intermetallic LaCu4In in #216
functional: PET-OMat-S (machine-learned potential)
longitudinal acoustic velocity (polycrystalline average): 3.966 km s⁻¹
polycrystalline shear wave velocity: 2.048 km s⁻¹
Debye temperature (elastic): 265.7 K

Al2InB2As5 in #8
functional: PET-MAD-S 1.6 (machine-learned potential)
longitudinal acoustic velocity (polycrystalline average): 5.675 km s⁻¹
polycrystalline shear wave velocity: 3.374 km s⁻¹
Debye temperature (elastic): 411.4 K

half-Heusler HfIrBi in #216
functional: LDA
longitudinal acoustic velocity (polycrystalline average): 4.016 km s⁻¹
polycrystalline shear wave velocity: 2.033 km s⁻¹
Debye temperature (elastic): 245.4 K

intermetallic SrNi3ZnAl in #10
functional: PBEsol
longitudinal acoustic velocity (polycrystalline average): 5.186 km s⁻¹
polycrystalline shear wave velocity: 2.829 km s⁻¹
Debye temperature (elastic): 377.7 K

half-Heusler VRuSb in F-43m
functional: PET-OMat-S (machine-learned potential)
longitudinal acoustic velocity (polycrystalline average): 5.003 km s⁻¹
polycrystalline shear wave velocity: 2.149 km s⁻¹
Debye temperature (elastic): 273.9 K

lithium tantalum niobium oxide (Li2TaNb5O16) in #1
functional: PBEsol
longitudinal acoustic velocity (polycrystalline average): 5.707 km s⁻¹
polycrystalline shear wave velocity: 3.219 km s⁻¹
Debye temperature (elastic): 473.5 K

In2SiGeO6 in P31m
functional: LDA
longitudinal acoustic velocity (polycrystalline average): 6.029 km s⁻¹
polycrystalline shear wave velocity: 3.113 km s⁻¹
Debye temperature (elastic): 433.5 K

intermetallic SrYAl3Ga in #160
functional: PBEsol
longitudinal acoustic velocity (polycrystalline average): 5.488 km s⁻¹
polycrystalline shear wave velocity: 3.327 km s⁻¹
Debye temperature (elastic): 397.6 K

magnesium gallium oxide (MgGa3O) in #221
functional: MACE-MPA-0 (machine-learned potential)
remark: doubtful: the cell is unstable against strain in DFT
longitudinal acoustic velocity (polycrystalline average): 4.035 km s⁻¹
polycrystalline shear wave velocity: 1.607 km s⁻¹
Debye temperature (elastic): 211.2 K

Sr2CuSn3 in Cm
functional: PBEsol
longitudinal acoustic velocity (polycrystalline average): 3.391 km s⁻¹
polycrystalline shear wave velocity: 1.790 km s⁻¹
Debye temperature (elastic): 199.4 K

ordered Al0.5Ga1.5Se3 in #8
functional: PBEsol
longitudinal acoustic velocity (polycrystalline average): 3.232 km s⁻¹
polycrystalline shear wave velocity: 1.849 km s⁻¹
Debye temperature (elastic): 202.7 K

KLi2Sb in Fm-3m
functional: PET-OMat-S (machine-learned potential)
longitudinal acoustic velocity (polycrystalline average): 3.649 km s⁻¹
polycrystalline shear wave velocity: 1.996 km s⁻¹
Debye temperature (elastic): 231.5 K